Computed values

r2SCAN+rVV10 run on MgHgI3 (C2/m) finished: magnitude of the Hg quadrupole coupling constant = 285 MHz, Hg NQR frequency ν_NQR (highest line) = 151 MHz